DFT results

diamond-cubic Ge (Fd3̄m), substitutional Na (Na(Ge)), relaxed off-site Na, interstitial–vacancy-like configuration, defect charge -3 / DFT (PBEsol) (remark: from a small supercell, whose images affect the defect strongly; the host's gap nearly or wholly closes in this functional; rough, as an atom is too loosely held to be harmonic; sensitive to a small gap between the defect's levels) / on-site spring constant k_min of sodium in the most compliant direction: 1.6 eV/Å² / on-site force constant of Na along the intermediate principal axis: 1.7 eV/Å² / on-site IFC of Na (stiffest axis): 5.5 eV/Å²